Computed values

Task: estimate the r2SCAN result for the (100) surface of zircon-type YAsO4 (space group I41/amd).
Answer: ionization potential 7.78 eV

Task: estimate the HSE06 result for monoclinic LaB₃O₆ (space group #9).
Answer: formation energy -2.82 eV per atom

Task: estimate the phonons alone in r²SCAN, at 300 K result for orthorhombic V₂C (space group #60) (spin-orbit: if heavy).
Answer: resistivity due to electron-phonon scattering at 300 K 49.83 μΩ-cm and electron MFP at 300 K (r²SCAN, incl. SOC correction if any) 4.4 nm

Q: What does r2SCAN give for hexagonal Zr₄CN₃ (space group #194)?
A: The modulus of elasticity in shear is 149 GPa and the Young's modulus is 373 GPa.

Task: estimate the r2SCAN result for tetragonal HgTaO₃ (space group #118).
Answer: computed bandgap 3.57 eV

Task: estimate the r²SCAN+rVV10 result for cubic KSb₂O₄ (space group #227).
Answer: current spin polarisation (positive for majority spin) -99 %, rms group velocity of electrons at the Fermi energy 1.08 10⁵ m/s, smallest principal plasma frequency 0.50 eV, ρλ 224.2 10⁻¹⁶ Ω m², (ρλ)_min (best transport axis) 224.2 10⁻¹⁶ Ω m² and product of bulk resistivity and mean free path along the least favourable axis 224.2 10⁻¹⁶ Ω m²

Q: What does r2SCAN give for trigonal Ca₄Sc₃N₅ (space group #164)?
A: The r2SCAN resistivity of a square wire of width 8 nm at 300 K, including any spin-orbit correction is 25.2 μΩ-cm, the Drude relaxation time at 300 K (r2SCAN, with any spin-orbit correction) is 143.8 fs, the ρph(77 K) from Ziman's formula (r2SCAN, with any SOC correction) is 0.39 μΩ-cm, the Drude plasma energy at the r2SCAN level, with any correction for the spin-orbit interaction is 2.43 eV, the d ln ρe-ph/dT at T = 300 K (r2SCAN, SOC-corrected where applicable) is 0.442 % per K and the resistivity anisotropy ρ_max/ρ_min is 198.67.

Task: estimate the r2SCAN result for Fe2TiSb (space group Fm-3m).
Answer: magnetic moment per atom 0.00 μB per atom